Simulation summary

AlHBr₂* → AlHBr* + Br* on the Al-terminated Al₃Ta(110) surface
functional: rev-vdW-DF2
remark: this method missed its lab check
activation barrier from the adsorbed reactant: 0.66 eV
energy of the transition state relative to the gas-phase reactant: -1.69 eV

the reaction SiHI* → SiI* + H* on Co/Si-terminated CoSi(100)
functional: RPBE//rev-vdW-DF2
remark: a bond is so stretched that an adsorbate may be little more than its pieces
activation barrier from the adsorbed reactant: 0.08 eV

Zn(acac)* → Zn* + acac* on the Ru(0001) surface, acac: acetylacetonate
functional: RPBE//rev-vdW-DF2
remark: the saddle has no imaginary mode on a rigid slab
activation barrier from the adsorbed reactant: 0.03 eV

breakdown of AlH(CH₃)Cl already adsorbed on Al/Rh-terminated RhAl(110) into AlHCl* and CH₃*
functional: RPBE//rev-vdW-DF2
activation barrier from the adsorbed reactant: 0.74 eV
energy of the transition state relative to the gas-phase reactant: -1.14 eV